DFT results

We ran PBEsol+D3(BJ) on a (010) slab of Ge$_2$N$_4$Sn (P2$_1$/m, no. 11) (8.0 Å film) and found that its ionization energy is 5.79 eV.
When a freestanding sheet of CdCl2-type nickel(II) iodide (3 layers) is calculated with GGA-PBEsol (remark: not the ground state), the ionization energy is 5.11 eV.
When a (001) slab of m-hafnia (10.3 Å film) is calculated with GGA-PBEsol, the ionization energy is 7.10 eV.
When a (11-20) slab of 2H-silver cobalt oxide (5.8 Å film) is calculated with r²SCAN, the ionization energy is 4.83 eV.
We ran DFT-LDA on a (110) slab of zincblende GeSi (15.7 Å film, hydrogen-capped) and found that its ionization energy is 4.51 eV.
When a (100) slab of tetragonal germania (8.8 Å film) is calculated with TPSS, the ionization energy is 8.53 eV.
We ran GGA-PBEsol on the (10-10) surface of Cd3Hg3S3TeSe2 (P31m) (6.4 Å film) and found that its ionization energy is 5.72 eV.
We ran DFT-LDA on a (11-20) slab of CdHgTe$_2$ (P3m1, no. 156) (6.9 Å film) and found that its ionization energy is 5.51 eV.
When a (110) slab of barium tungstate (I4$_1$/amd, no. 141) (5.7 Å film) is calculated with HSE06@PBE, the ionization energy is 8.21 eV.
When a freestanding sheet of Bi$_2$Sb$_4$Te$_9$ (C2/m, no. 12) (2 layers) is calculated with PBE+D3(BJ), the ionization energy is 4.75 eV.
We ran GGA-PBEsol on a (010) slab of copper germanium selenide (Cc, no. 9) (11.8 Å film) and found that its ionization energy is 4.93 eV.
When a (110) slab of BeO$_2$Zn (I-42d, no. 122) (4.6 Å film) is calculated with DFT-LDA, the ionization energy is 6.61 eV.